When electrons in BiIn2Te4 (P4/nnc) is calculated with r²SCAN with spin–orbit coupling (remark: The undoped crystal's own electrons and holes change the coefficient by 10 μV/K or more up to 10¹⁸ per cm³ at 600 K and up to 10¹⁹ at 900 K, and the second set's often at heavier doping and lower temperature too. Those values, of which some even have their sign reversed, hang on the gap, and on giving electrons and holes the same relaxation time. r2SCAN usually makes a gap too narrow. HSE06 gives these bands a gap of 1.17 eV), the maximum PF/τ at 300 K is 5.5 ×10¹⁰ W/(m K² s), the maximum PF/τ at 600 K is 6.4 ×10¹⁰ W/(m K² s) and the maximum PF/τ at 900 K is 7.8 ×10¹⁰ W/(m K² s).

We ran r²SCAN with spin–orbit coupling on electron carriers in orthorhombic ruthenium diboride (Pmmn) (remark: The undoped crystal's own electrons and holes change the coefficient by 10 μV/K or more up to 10²¹ per cm³ at 300 K, up to 10²¹ at 600 K and up to 10²¹ at 900 K, and the second set's often at heavier doping and lower temperature too. Those values hang on the overlap, and on giving electrons and holes the same relaxation time. r2SCAN can close a real gap. HSE06 gives these bands no gap) and found that its maximum PF/τ at 300 K is 0.077 ×10¹⁰ W/(m K² s), its maximum PF/τ at 600 K is 0.34 ×10¹⁰ W/(m K² s) and its maximum PF/τ at 900 K is 0.88 ×10¹⁰ W/(m K² s).

We ran HSE06 with spin–orbit coupling on electrons in MgZnO2 (P3m1) and found that its maximum PF/τ at 300 K is 2.3 ×10¹⁰ W/(m K² s), its maximum PF/τ at 600 K is 6.2 ×10¹⁰ W/(m K² s) and its maximum PF/τ at 900 K is 11 ×10¹⁰ W/(m K² s).

We ran HSE06 with spin–orbit coupling on hole-type charge carriers in orthorhombic AuTe2Cl (Cmcm) and found that its maximum PF/τ at 300 K is 1.6 ×10¹⁰ W/(m K² s), its maximum PF/τ at 600 K is 4.6 ×10¹⁰ W/(m K² s) and its maximum PF/τ at 900 K is 9.9 ×10¹⁰ W/(m K² s).

When electron carriers in triclinic Ag5AsSe4 (P1) is calculated with r²SCAN with spin–orbit coupling (remark: The undoped crystal's own electrons and holes change the coefficient by 10 μV/K or more up to 10¹⁸ per cm³ at 900 K, and the second set's often at heavier doping and lower temperature too. Those values hang on the gap, and on giving electrons and holes the same relaxation time. r2SCAN usually makes a gap too narrow. HSE06 gives these bands a gap of 1.52 eV), the peak relaxation-time-normalized power factor at 300 K with S at least 100 μV K⁻¹ in absolute value is 6.4 ×10¹⁰ W/(m K² s).

We ran HSE06 with spin–orbit coupling on electron carriers in monoclinic Mg3HfTi2N6 (C2/m) and found that its maximum PF/τ at 300 K is 12 ×10¹⁰ W/(m K² s), its maximum PF/τ at 600 K is 32 ×10¹⁰ W/(m K² s) and its maximum PF/τ at 900 K is 55 ×10¹⁰ W/(m K² s).

When hole-type charge carriers in tetragonal Ba3Sc2O5Se (P4/mmm) is calculated with r²SCAN with spin–orbit coupling, the maximum PF/τ at 300 K is 4.6 ×10¹⁰ W/(m K² s), the maximum PF/τ at 600 K is 17 ×10¹⁰ W/(m K² s) and the maximum PF/τ at 900 K is 29 ×10¹⁰ W/(m K² s).

We ran r²SCAN with spin–orbit coupling on electrons in AgScSnS4 (Imma) (remark: The undoped crystal's own electrons and holes change the coefficient by 10 μV/K or more up to 10¹⁸ per cm³ at 600 K and up to 10¹⁹ at 900 K, and the second set's often at heavier doping and lower temperature too. Those values hang on the gap, and on giving electrons and holes the same relaxation time. r2SCAN usually makes a gap too narrow. HSE06 gives these bands a gap of 0.92 eV) and found that its peak relaxation-time-normalized power factor at 300 K with S at least 100 μV K⁻¹ in absolute value is 1.8 ×10¹⁰ W/(m K² s) and its peak relaxation-time-normalized power factor at 600 K with S at least 100 μV K⁻¹ in absolute value is 4.9 ×10¹⁰ W/(m K² s).

We ran r²SCAN with spin–orbit coupling on electron carriers in tetragonal Sr3BN3 (P4/mmm) (remark: The undoped crystal's own electrons and holes change the coefficient by 10 μV/K or more up to 10¹⁸ per cm³ at 900 K, and the second set's often at heavier doping and lower temperature too. Those values hang on the gap, and on giving electrons and holes the same relaxation time. r2SCAN usually makes a gap too narrow. HSE06 gives these bands a gap of 1.30 eV) and found that its peak relaxation-time-normalized power factor at 600 K with S at least 100 μV K⁻¹ in absolute value is 7.1 ×10¹⁰ W/(m K² s).

We ran HSE06 with spin–orbit coupling on electron carriers in tetragonal Cs2HgO2 (I4/mmm) and found that its peak relaxation-time-normalized power factor at 300 K with S at least 100 μV K⁻¹ in absolute value is 22 ×10¹⁰ W/(m K² s).

We ran HSE06 with spin–orbit coupling on hole-type charge carriers in hexagonal Ba4Nb2O9 (P6_3/m) (remark: The holes are so heavy that they may hop rather than move in bands, which the calculation assumes) and found that its maximum PF/τ at 300 K is 11 ×10¹⁰ W/(m K² s), its maximum PF/τ at 600 K is 13 ×10¹⁰ W/(m K² s) and its maximum PF/τ at 900 K is 13 ×10¹⁰ W/(m K² s).

We ran HSE06 with spin–orbit coupling on electron carriers in high-temperature clinoenstatite (magnesium metasilicate) and found that its maximum PF/τ at 300 K is 2.8 ×10¹⁰ W/(m K² s), its maximum PF/τ at 600 K is 7.7 ×10¹⁰ W/(m K² s) and its maximum PF/τ at 900 K is 14 ×10¹⁰ W/(m K² s).

When electrons in TiFeCoAl (F-43m) is calculated with r²SCAN with spin–orbit coupling (remark: The undoped crystal's own electrons and holes change the coefficient by 10 μV/K or more up to 10¹⁹ per cm³ at 600 K and up to 10²⁰ at 900 K, and the second set's often at heavier doping and lower temperature too. Those values, of which some even have their sign reversed, hang on the gap, and on giving electrons and holes the same relaxation time. HSE06 gives these bands a gap of 1.43 eV), the maximum PF/τ at 300 K is 46 ×10¹⁰ W/(m K² s), the maximum PF/τ at 600 K is 88 ×10¹⁰ W/(m K² s) and the maximum PF/τ at 900 K is 110 ×10¹⁰ W/(m K² s).

We ran HSE06 with spin–orbit coupling on hole-type charge carriers in rhombohedral ZnInAsTe (R3m) and found that its peak relaxation-time-normalized power factor at 900 K with S at least 100 μV K⁻¹ in absolute value is 35 ×10¹⁰ W/(m K² s).

We ran r²SCAN with spin–orbit coupling on electron carriers in tetragonal Hf2ON2 (I4/mmm) and found that its maximum PF/τ at 300 K is 10 ×10¹⁰ W/(m K² s), its maximum PF/τ at 600 K is 20 ×10¹⁰ W/(m K² s) and its maximum PF/τ at 900 K is 30 ×10¹⁰ W/(m K² s).

When electron carriers in orthorhombic Cu2ZnSnSe2S2 (Fmm2) is calculated with r²SCAN with spin–orbit coupling (remark: The undoped crystal's own electrons and holes change the coefficient by 10 μV/K or more up to 10¹⁹ per cm³ at 600 K and up to 10¹⁹ at 900 K, and the second set's often at heavier doping and lower temperature too. Those values hang on the gap, and on giving electrons and holes the same relaxation time. r2SCAN usually makes a gap too narrow. HSE06 gives these bands a gap of 0.82 eV), the peak relaxation-time-normalized power factor at 300 K with S at least 100 μV K⁻¹ in absolute value is 0.92 ×10¹⁰ W/(m K² s) and the peak relaxation-time-normalized power factor at 600 K with S at least 100 μV K⁻¹ in absolute value is 12 ×10¹⁰ W/(m K² s).